ZnIr (Pm-3m) / GGA-PBEsol / crystallographic density Dx: 15.92 g cm⁻³ / average nearest-neighbor distance: 2.594 Å / a-axis lattice constant: 2.995 Å / average nearest-neighbor distance at the 8-coordinate Ir site: 2.594 Å
CrCsF3 (C2/m) / GGA-PBEsol / crystallographic density Dx: 4.145 g cm⁻³ / average nearest-neighbor distance: 2.143 Å / a-axis lattice constant: 10.95 Å / unit-cell parameter b: 6.087 Å / lattice constant c: 5.836 Å / interaxial angle β in the conventional cell: 94.75 deg
ZrSSe (P3m1) / PBE+D3(BJ) / crystallographic density Dx: 4.804 g cm⁻³ / average nearest-neighbor distance: 2.595 Å / a-axis lattice constant: 3.686 Å / lattice constant c: 11.88 Å / average nearest-neighbor distance at the 6-coordinate Zr site: 2.619 Å
Mo4Ta2NbHf (P4/mmm) / r²SCAN / crystallographic density Dx: 12.43 g cm⁻³ / average nearest-neighbor distance: 2.796 Å / a-axis lattice constant: 4.573 Å / lattice constant c: 6.495 Å / average nearest-neighbor distance at the 8-coordinate Ta site: 2.805 Å